| compound | space group | functional | result |
|---|---|---|---|
| tetragonal LiAuIn₂Te₄ | #121 | r2SCAN+rVV10 | Au 5d orbital occupancy per atom 9.8; mean energy of the filled gold 5d states measured from the valence band edge -3.48 eV; In 5s orbital occupancy per atom 1.1; mean energy of the filled indium 5s states measured from the valence band edge -6.15 eV; In 5p orbital occupancy per atom 1.7; Te 5s orbital occupancy per atom 1.7 |
| Rh5Ga4Ge | P4/mmm | r2SCAN | Rh 4d orbital occupancy per atom 8.4; occupied Rh 4d band centre relative to EF -3.16 eV; Ga 4s orbital occupancy per atom 1.0; occupied Ga 4s band centre relative to EF -8.19 eV; Ga 4p orbital occupancy per atom 2.0; occupied Ga 4p band centre relative to EF -4.88 eV |
| In2Rh2O7 | Fd-3m | r2SCAN | O 2p orbital occupancy per atom 4.8; occupied O 2p band centre relative to EF -3.84 eV |
| cubic U₆Co₁₂Ge₄C | #229 | r2SCAN | U 6d orbital occupancy per atom 3.2; U 5f orbital occupancy per atom 2.8; occupied U 5f band centre relative to EF -1.36 eV; Co 3d orbital occupancy per atom 7.8; occupied Co 3d band centre relative to EF -2.43 eV; Ge 4s orbital occupancy per atom 1.2 |
| tetragonal SrYRu₂Si₂ | #99 | r2SCAN | Y 4d orbital occupancy per atom 2.0; occupied Y 4d band centre relative to EF -2.49 eV; Ru 4d orbital occupancy per atom 7.6; occupied Ru 4d band centre relative to EF -2.64 eV; Si 3p orbital occupancy per atom 3.0; occupied Si 3p band centre relative to EF -3.22 eV |
| Zn5Ga2Al | Pbam | r2SCAN | Al 3p orbital occupancy per atom 2.7; occupied Al 3p band centre relative to EF -4.78 eV |
| Mo2Ni3Ge | P63/mmc | r2SCAN | Mo 4d orbital occupancy per atom 5.3; occupied Mo 4d band centre relative to EF -2.39 eV; Ni 3d orbital occupancy per atom 8.8; occupied Ni 3d band centre relative to EF -2.41 eV; Ge 4s orbital occupancy per atom 1.3; occupied Ge 4s band centre relative to EF -10.16 eV |
| tetragonal CaCuP | #109 | r2SCAN | Cu 3d orbital occupancy per atom 9.8; occupied Cu 3d band centre relative to EF -3.44 eV; P 3p orbital occupancy per atom 4.7; occupied P 3p band centre relative to EF -3.12 eV |
| KEu(SeO4)2 | P-1 | r2SCAN | K 3p orbital occupancy per atom 6.0; mean energy of the filled potassium 3p states measured from the valence band edge -10.58 eV; Eu 5d orbital occupancy per atom 1.1; mean energy of the filled europium 5d states measured from the valence band edge -3.26 eV; Eu 4f orbital occupancy per atom 6.2; mean energy of the filled europium 4f states measured from the valence band edge -0.88 eV |
| KTP-type AgTiO(PO₄) | - | r2SCAN | Ag 4d orbital occupancy per atom 9.9; mean energy of the filled silver 4d states measured from the valence band edge -1.14 eV; Ti 3d orbital occupancy per atom 1.9; mean energy of the filled titanium 3d states measured from the valence band edge -3.91 eV; P 3p orbital occupancy per atom 1.0; mean energy of the filled phosphorus 3p states measured from the valence band edge -5.89 eV |
| rhombohedral Pb₄FeSb₃O₁₃ | #160 | r2SCAN+U | Sb 5s orbital occupancy per atom 0.7; mean energy of the filled antimony 5s states measured from the valence band edge -8.46 eV; Sb 5p orbital occupancy per atom 1.1; mean energy of the filled antimony 5p states measured from the valence band edge -5.08 eV; O 2p orbital occupancy per atom 5.0; mean energy of the filled oxygen 2p states measured from the valence band edge -2.70 eV |
| orthorhombic Mg₂ZnIn₂ | #38 | r2SCAN | Zn 3d orbital occupancy per atom 10; occupied Zn 3d band centre relative to EF -7.70 eV; In 5s orbital occupancy per atom 1.5; occupied In 5s band centre relative to EF -5.57 eV; In 5p orbital occupancy per atom 2.9; occupied In 5p band centre relative to EF -3.13 eV |